Computed values

Calculations on ordered KHf0.75Ti2.25N4 (P4mm) with DFT-r2SCAN yield a cell volume per atom of 12.9 A^3/atom.

With a learned potential, on slabs that it relaxed and DFT didn't, we obtain for Ga1 O8 P2 Rb1 Sr1 (C222) a Wulff-averaged surface energy from slabs optimized by a machine learning interatomic potential without DFT relaxation of 0.43 J/m^2, a Wulff area fraction of the main facet family from slabs relaxed with a machine-learning potential but not with DFT of 47 %, a flatness of the Wulff construction from slabs optimized with a machine-learned interatomic potential and not with DFT of 1.07, an equilibrium morphology elongation (slabs optimised with an ML potential, not with DFT) of 1.09 and a sphericity of the equilibrium crystal shape from slabs relaxed with a machine-learning potential rather than DFT of 0.89.